Calculated properties

Compound & Symmetry & System & Theory & Remark & Result \\
\hline
rhombohedral AlLaO3 & R-3c, no. 167 & palladium interstitial (Pd_i) & r2SCAN with HSE06 band edges & a lower state may be missing; less sure for a partly filled d or f shell; r2SCAN misplaces the host's 4f levels; the host's gap may be too narrow & (+1/+2) double donor level above the valence band 2.81 eV; (+1/+2) double donor level below the conduction band 2.51 eV; (0/+1) donor level above the valence band 3.54 eV; (0/+1) donor level below the conduction band 1.78 eV \\
CdMg3Te4 & P-43m, no. 215 & gadolinium atom occupying a cadmium lattice site (Gd_Cd), an ordered alloy & DD-RSH-CAM & spin-orbit coupling matters here, and is left out; a lower state may be missing; a charge may not be stable; this method missed its lab check; 4f levels left out & (0/+1) donor level above the valence band 3.13 eV; (0/+1) donor level below the conduction band 0.23 eV; (-1/0) acceptor level above the valence band 3.21 eV; (-1/0) acceptor level below the conduction band 0.15 eV \\
MgO & - & boron atom occupying an oxygen lattice site (B_O) & r2SCAN with HSE06 band edges & an unsure finite-size correction; the host's gap may be too narrow & (+3/+4) transition level above the valence band 1.89 eV \\
wurtzite GaN & P63mc & Ca on Ga's site next to interstitial H, in its lowest form at each charge & HSE & not checked against measurements & (0/+1) donor level above the valence band 0.06 eV; ∂(ε(+1/0) − E_VBM)/∂P -6 meV/GPa; d[EC − ε(+1/0)]/dP 44 meV/GPa \\
bixbyite In2O3 & - & osmium atom occupying an indium lattice site (Os_In), on the In site with 6 O neighbours at a mean 2.19 Å, net spin 2 μB at charge +3 and 3 μB at charge +2, in a metastable form at charge +2 & HISS & this method missed its lab check & (+2/+3) triple donor level above the valence band 1.19 eV; (+2/+3) triple donor level below the conduction band 2.35 eV \\
monoclinic ZrO2 & P2_1/c, no. 14 & germanium atom occupying a zirconium lattice site paired with a titanium atom occupying a zirconium lattice site (Ge_Zr–Ti_Zr), in its lowest form at each charge & HSE & the pair may not be bound; its two charges lie on unlike sites or axes; not checked against measurements & (-3/-2) triple acceptor level above the valence band 4.12 eV; ∂(ε(-2/-3) − E_VBM)/∂P 26 meV/GPa; d[EC − ε(-2/-3)]/dP -29 meV/GPa \\
ZrHfO4 & P2_1, no. 4 & palladium atom occupying a hafnium lattice site (Pd_Hf), an ordered alloy & DD-RSH-CAM & less sure for a partly filled d or f shell & (0/+1) donor level above the valence band 1.69 eV; (0/+1) donor level below the conduction band 5.03 eV; (-1/0) acceptor level above the valence band 2.39 eV; (-1/0) acceptor level below the conduction band 4.33 eV; (-2/-1) double acceptor level above the valence band 2.92 eV; (-2/-1) double acceptor level below the conduction band 3.80 eV \\
alpha-quartz GeO2 & - & lead atom occupying a germanium lattice site (Pb_Ge) & G₀W₀@r2SCAN + r2SCAN relaxation energies & spin-orbit coupling matters here, and is left out; the host's gap may be too narrow; not converged with the cell's size; not checked against measurements & (-2/0) transition level above the valence band 4.78 eV \\
C & Fd-3m & Be on C's site next to O on C's site, net spin 1 μB at charge +1 and 0 μB at charge 0 & r²SCAN & this method missed its lab check & (0/+1) donor level above the valence band 0.09 eV; (0/+1) donor level below the conduction band 4.27 eV \\
rhombohedral BaTiO3 & R3m & Na on Ti's site & r2SCAN with HSE06 band edges & the host's gap is unsure; the carriers probably lie mostly on the host's atoms & (-3/-1) transition level above the valence band 0.85 eV; (-3/-1) transition level below the conduction band 3.11 eV \\
BN & F-43m, no. 216 & vanadium atom occupying a boron lattice site, net spin 1 μB at charge +1 and 2 μB at charge 0 & DD-r2SCAN & - & (0/+1) donor level above the valence band 2.14 eV; (0/+1) donor level below the conduction band 4.54 eV \\
Si & - & gold on a lattice site paired with carbon on a lattice site (Au_Si–C_Si), in its lowest form at each charge & r²SCAN & the spin is unsure & (-1/0) acceptor level above the valence band 0.42 eV; ∂(ε(0/-1) − E_VBM)/∂P 2 meV/GPa; d[EC − ε(0/-1)]/dP -19 meV/GPa \\
α-Al2O3 & R-3c, no. 167 & carbon atom occupying an oxygen lattice site paired with a hydrogen interstitial (C_O–H_i), net spin 0 μB at charge +1 and 1 μB at charge 0 & r²SCAN & this method missed its lab check & (0/+1) donor level above the valence band 1.57 eV; (0/+1) donor level below the conduction band 5.58 eV \\
Si2CN4 & Aea2, no. 41 & rhenium atom occupying a silicon lattice site (Re_Si) & G₀W₀@r2SCAN + r2SCAN relaxation energies & spin-orbit coupling matters here, and is left out; less sure for a partly filled d or f shell; an unsure finite-size correction; the carriers may be the host's own; a charge may not be stable; the host's gap may be too narrow; not converged with the cell's size; not checked against measurements & (-3/-2) triple acceptor level above the valence band 5.11 eV \\
alpha-quartz SiO2 & P3_221, no. 154 & germanium atom occupying a silicon lattice site paired with a hydrogen interstitial (Ge_Si–H_i), in its lowest form at each charge & r²SCAN & not checked against measurements & (-1/+1) transition level above the valence band 3.82 eV; ∂(ε(+1/-1) − E_VBM)/∂P 109 meV/GPa; d[EC − ε(+1/-1)]/dP -16 meV/GPa \\
Ge & - & bismuth on a lattice site paired with carbon on a lattice site (Bi_Ge–C_Ge), net spin 1 μB at charge 0 and 0 μB at charge -1 & HSE & - & (-1/0) acceptor level above the valence band 0.67 eV; (-1/0) acceptor level below the conduction band 0.12 eV \\
YAl3N4 & Cm & Be on Al's site, an ordered alloy, on the 2a site with 4 N neighbours at a mean 1.92 Å & G₀W₀@r2SCAN + r2SCAN relaxation energies & the carriers may be the host's own; a charge may not be stable; the host's gap may be too narrow; not converged with the cell's size; not checked against measurements & (+2/+3) triple donor level above the valence band 0.32 eV \\
c-BAs & - & vanadium atom occupying a boron lattice site, net spin 2 μB at charge 0 and 3 μB at charge -1, in a metastable form at charge -1 & DD-r2SCAN & - & (-1/0) acceptor level above the valence band 1.66 eV; (-1/0) acceptor level below the conduction band 0.22 eV \\
monoclinic HfO2 & P2_1/c, no. 14 & lutetium atom occupying a hafnium lattice site paired with a tin atom occupying a hafnium lattice site (Lu_Hf–Sn_Hf), in its lowest form at each charge & DD-r2SCAN & not checked against measurements & (0/+1) donor level above the valence band 0.80 eV; ∂(ε(+1/0) − E_VBM)/∂P -3 meV/GPa; d[EC − ε(+1/0)]/dP 11 meV/GPa \\
isolated In adatom on an unsupported GaSe monolayer & - & - & HSE & such values missed their lab check & (0/+1) donor level above the valence band 2.25 eV; (0/+1) donor level below the conduction band 0.60 eV; position of the +1/0 defect transition level relative to E_vac -4.06 eV; (-1/0) acceptor level above the valence band 2.32 eV; (-1/0) acceptor level below the conduction band 0.53 eV; position of the 0/-1 defect transition level relative to E_vac -3.99 eV \\
4H-SiC & - & beryllium atom occupying a silicon lattice site paired with a beryllium atom occupying a silicon lattice site (Be_Si–Be_Si), in its lowest form at each charge & DD-r2SCAN & not checked against measurements & (-1/0) acceptor level above the valence band 0.46 eV; ∂(ε(0/-1) − E_VBM)/∂P 2 meV/GPa; d[EC − ε(0/-1)]/dP 1 meV/GPa \\
zinc-blende BP & F-43m & Cd on B's site & HSE & not converged with the cell's size; not checked against measurements & (0/+1) donor level above the valence band 0.22 eV; (0/+1) donor level below the conduction band 1.75 eV; (-1/0) acceptor level above the valence band 0.73 eV; (-1/0) acceptor level below the conduction band 1.23 eV \\
beta-Si3N4 & - & vacant nitrogen site paired with a hydrogen interstitial (Va_N–H_i), on the N site with 3 Si neighbours at a mean 1.74 Å, net spin 1 μB at charge -1 and 0 μB at charge -2, in a metastable form at charge -2 & r²SCAN & one charge is never the lowest (negative U); this method missed its lab check & (-2/-1) double acceptor level above the valence band 3.42 eV; (-2/-1) double acceptor level below the conduction band 1.57 eV \\
cubic La2O3 & - & gold interstitial (Au_i) & G₀W₀@r2SCAN + r2SCAN relaxation energies & a lower state may be missing; spin-orbit coupling matters here, and is left out; less sure for a partly filled d or f shell; r2SCAN misplaces the host's 4f levels; the carriers may be the host's own; the host's gap may be too narrow; the guest may have taken a host atom's site; not converged with the cell's size; not checked against measurements & (-1/+1) transition level above the valence band 3.18 eV \\
zinc-blende ZnS & F-43m, no. 216 & phosphorus atom occupying a zinc lattice site (P_Zn) & DD-RSH-CAM & a charge may not be stable & (-2/-1) double acceptor level above the valence band 3.71 eV; (-2/-1) double acceptor level below the conduction band 0.38 eV; (-3/-2) triple acceptor level above the valence band 3.91 eV; (-3/-2) triple acceptor level below the conduction band 0.18 eV \\
antiferrodistortive TiSrO3 & - & iridium atom occupying a titanium lattice site (Ir_Ti), net spin 3 μB at charge +2 and 2 μB at charge +1 & r²SCAN & depends on the cell's size; may include a distortion of the host itself; this method missed its lab check & (+1/+2) double donor level above the valence band 0.87 eV; (+1/+2) double donor level below the conduction band 1.43 eV \\
AlGa3P4 & P-43m, no. 215 & chlorine interstitial (Cl_i), an ordered alloy & HSE & a lower state may be missing; this method missed its lab check & (-1/+1) transition level above the valence band 1.43 eV; (-1/+1) transition level below the conduction band 0.86 eV \\
wurtzite AlN & P63mc & Hf on Al's site next to interstitial H, in its lowest form at each charge & r²SCAN & not checked against measurements & (-1/0) acceptor level above the valence band 4.81 eV; ∂(ε(0/-1) − E_VBM)/∂P 14 meV/GPa; d[EC − ε(0/-1)]/dP 28 meV/GPa \\
GaP & - & nitrogen atom occupying a phosphorus lattice site paired with a silicon atom occupying a gallium lattice site (N_P–Si_Ga), in its lowest form at each charge & HSE & the pair may not be bound; not checked against measurements & (0/+1) donor level above the valence band 1.75 eV; ∂(ε(+1/0) − E_VBM)/∂P 10 meV/GPa; d[EC − ε(+1/0)]/dP -29 meV/GPa \\
GaAs & - & gallium-on-arsenic antisite (Ga_As), net spin 3 μB at charge +1 and 2 μB at charge 0 & HISS & the spin is unsure; this method missed its lab check & (0/+1) donor level above the valence band 0.24 eV; (0/+1) donor level below the conduction band 1.48 eV \\
zircon-type HfSiO4 & - & tantalum interstitial (Ta_i) & G₀W₀@r2SCAN + r2SCAN relaxation energies & a lower state may be missing; spin-orbit coupling matters here, and is left out; less sure for a partly filled d or f shell; a charge may not be stable; the host's gap may be too narrow; not converged with the cell's size; not checked against measurements & (0/+1) donor level above the valence band 5.57 eV; (-1/0) acceptor level above the valence band 5.72 eV \\
Al3GaP4 & P-43m, no. 215 & tantalum interstitial (Ta_i), an ordered alloy & G₀W₀@r2SCAN + r2SCAN relaxation energies & a lower state may be missing; spin-orbit coupling matters here, and is left out; less sure for a partly filled d or f shell; a charge may not be stable; not converged with the cell's size; not checked against measurements & (-1/0) acceptor level above the valence band 2.47 eV \\